{"compound": "Mo2ReS8W", "space_group": "No. 25", "system": "W_i^× center, supercell size: 24 atoms, reference: pure elements", "method": "TPSS", "remark": "doubtful: it includes the strain energy of another functional's geometry", "formation enthalpy [eV]": 3.99}
{"compound": "scheelite-type INaO4 (001)", "system": "11.4 Å thick", "method": "DFT (r2SCAN)", "electron affinity [eV]": 5.86}